Calculated properties

According to PBEsol, a neutral missing silicon atom (VSi) (site 3 of 6) in Sn2Si6C5Ge3 (space group Pm, No. 6) (32-atom cell) has a density of states within about 0.4 eV of the Fermi energy of 0.185 states/eV per atom.
At the optPBE-vdW level, the (100) HgAg2GeSe4 surface (space group I-42m, No. 121) (11.8 Å film) shows an ionization potential (IP) of 6.03 eV.
According to HSE06, a neutral missing sulfur atom (VS) (site 1 of 3) in SnPb3S4 (space group Pmn2_1, No. 31) (32-atom cell, from the pure elements) has an E_f of 2.19 eV.
At the r2SCAN+SOC level, the (100) surface of LaRu2Si2N (space group I4/mmm) (10.2 Å film) shows a density of states within about 0.2 eV of the Fermi energy of 0.373 states/eV per atom.
According to PET-MAD-S 1.6 (machine-learned potential), Ag3Rh2Mg4 (space group P-3m1, No. 164) (remark: without LO-TO splitting) has a highest optical phonon frequency at Γ of 305 cm-1.
According to HSE06, the (101) Cu5Ni4 surface (space group I4/mmm, No. 139) (9.5 Å film) has a computed energy band gap of 0.00 eV.
According to LDA+U, GdTaO4 (space group P2/c) has a computed largest spacing between adjacent energy levels near the Fermi level of 3.883 eV and a computed gap between the highest occupied and lowest unoccupied levels of 3.883 eV.
According to MACE-MPA-0 (machine-learned potential), a neutral hafnium-on-scandium antisite defect (HfSc) in Hf2ScYP4 (space group P2/m, No. 10) (32-atom cell, from the pure elements) has an E_f of 0.67 eV.
According to r2SCAN+SOC, calcium substituting for barium (CaBa) in In2YBa (space group P4/mmm, No. 123) (1 in 8) has a substitution energy E_sub of 0.33 eV.
According to LDA, a neutral Ru-on-Co antisite in RuCoGaSi (space group F-43m) (32-atom cell, from the pure elements) (remark: doubtful: it includes the strain energy of another functional's geometry) has an E_f of -0.56 eV.
According to PBEsol, Ga4Pd4Y3 (space group Immm, No. 71) has a density of states within about 0.4 eV of the Fermi energy of 0.558 states/eV per atom.
According to PBEsol, the neutral fluorine self-interstitial (F_i) in AgCaF4 (space group C2/c, No. 15) (24-atom cell) has a total magnetic moment per cell of 1 μ_B and a largest single-site spin moment (m_max) of 0.524 μ_B.